DFT (r2SCAN) run on Y3Pt in Pnma finished: volume = 27.9 Å³/atom
DFT-PBEsol run on TiTa2NbC4 in P4mm, (110) face, 8.8 Å slab finished: E_surf = 1.77 J m-2
DFT (r2SCAN) run on CaCuBi in P63mc, (10-10) face, 11.9 Å slab finished: electron affinity (EA) = 3.66 eV
TM run on MgHgS2 in Pna21, (010) face, 12.2 Å slab finished: IP = 6.10 eV
DFT (r2SCAN) run on Ti5TaIr2 in P-4m2, neutral Ti on the Ta site (TiTa), 32-atom simulation cell finished: mean outward displacement of first-shell atoms from the defect site = -0.010 Å, maximum displacement of a host atom from its unrelaxed position = 0.017 Å
HSEsol run on IrSn4 in P4/nbm, (100) face, 6.3 Å slab (remark: doubtful: it includes the strain energy of another functional's geometry) finished: E_surf = 0.76 J m-2
MACE-MPA-0 (machine-learned potential) run on InGaAlAs3 in P3m1, neutral vacant As site (VAs) (next to 3 Al and 1 In), 24-atom cell, μi = μi(pure element) finished: formation energy E_f = 2.75 eV
DFT-PBEsol run on La4Cu6ZnCdSn8 in I-42m finished: volume = 21.6 Å³/atom
hybrid DFT (HSE06) run on TaPd8 in I4/mmm, (100) face, 12.4 Å slab finished: theoretical band gap = 0.00 eV
DFT-PBEsol run on CaLa2Ru in C2/m, neutral Ru on the La site (RuLa) (3-fold site), 24-atom simulation cell finished: density of states N(E) averaged over approximately EF ± 0.4 eV = 0.882 states/eV per atom
hybrid DFT (HSE06) run on orthorhombic gersdorffite (nickel sulfarsenide), (010) face, 5.6 Å slab finished: density of states N(E) averaged over approximately EF ± 0.2 eV = 0.548 states/eV per atom
DFT-PBEsol run on Sc4NS in C2/m, B substituting for N, 1 in 6 finished: density of states N(E) averaged over approximately EF ± 0.4 eV = 0.675 states/eV per atom
r2SCAN+SOC run on Mg2Au9Ag in P4/mmm, neutral native Ag interstitial (Ag_i), 48-atom simulation cell finished: density of states N(E) averaged over approximately EF ± 0.4 eV = 0.289 states/eV per atom
hybrid DFT (HSE06) run on ferric vanadate (FeVO4) in Imma, neutral vacant Fe site (Va_Fe), 24-atom simulation cell finished: theoretical maximum gap around the Fermi energy = 0.711 eV, theoretical energy gap between occupied and unoccupied states = 0.000 eV, net spin magnetisation per cell = 4 μ_B, maximum spin magnetic moment on a single atom = 3.125 μ_B; vs experiment: undoped FeVO4 (phase I, P-1): band gap = 2.1 eV
MS0 run on LaRh2B2N in I4/mmm, (100) face, 9.7 Å slab finished: density of states N(E) averaged over approximately EF ± 0.2 eV = 0.258 states/eV per atom
vdW-DF3-opt2 run on CaSc4Pd5 in P4/mmm (remark: doubtful: it includes the strain energy of another functional's geometry) finished: ΔEf = -0.90 eV atom⁻¹